Simulation summary

We ran r2SCAN meta-GGA on monoclinic NbO<sub>2</sub>F (space group Cc) (remark: without LO-TO splitting) and found that its maximum zone-center phonon frequency (no LO-TO splitting) is 1001 cm^-1.